Simulation summary

ilmenite-type sodium manganese trichloride(10-11) slab, 5.4 Å thick film by PBEsol → net magnetic moment 1.00 μB/atom
Fe4CoAl (space group P4/mmm, no. 123) by PBEsol → net magnetic moment 1.44 μB/atom